SrPbGa4O8 in Imm2, #44 was studied in r2SCAN shifted to the HSE06 gap+SOC, where its refractive index for 589 nm light polarised parallel to the a-axis equals 1.95, its RI at 589 nm (along b) equals 1.98 and its nc(589 nm) equals 1.94.
TlBeInF4 in P21/m, #11 was studied in r2SCAN shifted to the HSE06 gap, where its calculated excess of the optical onset over the energy gap equals 0.36 eV, its photon energy hν at the 10 per micron onset of direct absorption equals 2.84 eV, its linear absorption coefficient (direct transitions, 589 nm) equals 0.00 per μm and its ideal PCE at 0.5 μm absorber thickness (direct transitions only) equals 5.6 %.
LiTl3Ce2Se6 in C2/m, #12 was studied in r2SCAN+rVV10, where its number of electrons in occupied 4p states per Se atom equals 4.5 and its occupied Se 4p band center relative to the valence band maximum equals -1.82 eV.
Mn3Au4 in I4/mmm, #139 was studied in DFT-r2SCAN, where its volume equals 16.6 Å³ per atom.
Within r2SCAN+rVV10, RbKB2Br8 in R-3, #148 is found to have an absolute value of the nuclear quadrupole coupling constant of potassium of 0.286 MHz, a highest K NQR frequency of 0.143 MHz, a main component Vzz of the EFG tensor at B of -0.157 ×10²¹ V/m², a η of the EFG at B of 0.00, an absolute value of the nuclear quadrupole coupling constant of boron of 0.154 MHz and a highest B NQR frequency of 0.077 MHz.
Within r2SCAN+rVV10, TaVTe3 in C2/m is found to have a bulk modulus of 34 GPa.
Pd4Cu3Zn2 in P-3m1, #164 was studied in DFT-r2SCAN, where its shear modulus μ equals 41.9 GPa, its modulus of elasticity in tension equals 116 GPa, its Poisson's coefficient ν equals 0.38, its density equals 10.3 g/cc, its modulus of hydrostatic compression equals 164 GPa and its elastic anisotropy index Aᵁ equals 6.7.
Within r2SCAN+rVV10, NiBi3 in P21/m is found to have an absorption cross section per unit volume of a small sphere in water from 400 to 700 nm of 12 μm²/μm³ and an absorption cross section per unit volume of a small sphere in water from 700 to 1350 nm of 4.0 μm²/μm³.
Remeika phase Gd3Co4Sn13 was studied in DFT-HSE06, where its calculated band gap equals 0.00 eV.
MgNiGe3 in Cmmm was studied in DFT-r2SCAN, where its imaginary part of the interband dielectric function at 3 eV equals 18 and its imaginary part of the interband dielectric function at 5 eV equals 9.7.
Within DFT-HSE06, C8H8OS in P21/c, #14 is found to have a calculated min. direct gap of 2.78 eV and a bandgap calculated with spin–orbit coupling (SOC) of 2.75 eV.
Within DFT-r2SCAN, CrSnSe2 in P1 is found to have an average atomic basin volume of chromium from Bader analysis of 11.9 Å3, an average atomic basin volume of tin from Bader analysis of 28.7 Å3 and an average atomic basin volume of selenium from Bader analysis of 29.8 Å3.